First-principles data

With PBE, we obtain for TaNb₃C₂N₂ [#25] (superlattice with 1/1 periodicity) an average distance from C to its 6 nearest neighbors of 2.222 Å.
With r²SCAN, we obtain for TaNbCN [Pmm2] (2 + 2 superlattice) an average distance from C to its 6 nearest neighbors of 2.244 Å.
With r²SCAN, we obtain for HfZr₃C₂N₂ [#25] (superlattice with 2/2 periodicity) an average distance from C to its 6 nearest neighbors of 2.308 Å.
With PBE, we obtain for ZrNbCN [#25] (superlattice with 2/2 periodicity) an average distance from C to its 6 nearest neighbors of 2.253 Å.